Computed values

r2SCAN+D3(BJ) predicts that monoclinic PtNbS2Se2 in Pm, no. 6 (at 1 GPa) has a maximum first-shell bond length around platinum of 2.567 Å and a volumetric change of -2.691 %.
rev-vdW-DF2 gives B1 ZnSe a ΔEf of -0.4 eV atom⁻¹. In experiments on ZnSe (F-43m), the formation enthalpy is -163 kJ/mol (298 K).